DFT results

| Compound | System | Functional | Remark | Result |
|---|---|---|---|---|
| HfO2(001) (monoclinic, aminated, 3.8 bridging NH2 + 3.8 bridging OH per nm²) | Co atom (in C7H5CoO2; bonded to 7 C) of reacted CoCp(CO)2 (turned into C7H7CoNO2 (with NH2 from the slab, on Hf)), coverage 0.95 per nm² | r²SCAN+rVV10 | the surface is metastable, as it has a lower form; other products may be lower | smallest bond length d(Co–C) 1.67 angstrom; longest Co-C bond distance 2.11 angstrom; vertical offset Δz from the highest non-H atom of the pre-adsorption surface 2.2 angstrom |
| clean Ir(111) surface | Co atom (bonded to 4 C, and to Ir of the surface) of intact adsorbed dicobalt hexacarbonyl tert-butylacetylene, coverage 0.63 per nm² | r²SCAN+rVV10 | partly dissociated, with a bond stretched by over 18%; at best metastable, as a reacted form is lower | smallest bond length d(Co–C) 1.74 angstrom; longest Co-C bond distance 2.00 angstrom; adsorbate–substrate bond distance d(Co–Ir) 2.56 angstrom; vertical offset Δz from the highest non-H atom of the pre-adsorption surface 2.1 angstrom |